Simulation summary

| compound | case | functional | remark | energy relative to its polar form at -2 V/nm [meV per 10-atom cell] | energy relative to its polar form at -1 V/nm [meV per 10-atom cell] | energy relative to its polar form at -0.4 V/nm [meV per 10-atom cell] | energy relative to its polar form at 0 V/nm [meV per 10-atom cell] | energy relative to its polar form at 0.4 V/nm [meV per 10-atom cell] | energy relative to its polar form at 1 V/nm [meV per 10-atom cell] |
|---|---|---|---|---|---|---|---|---|---|
| CuInP2S6-type monolayer of CuGaP2Se6 at the transition state of uniform reversal with its dipole opposite to the polar form's | upward-polarized state, vertical D/ε0 field applied, sign positive up, ionic positions fixed | DFT-LDA | not checked against measurements | 2.69 | 12.36 | 18.21 | 22.13 | 26.06 | 31.99 |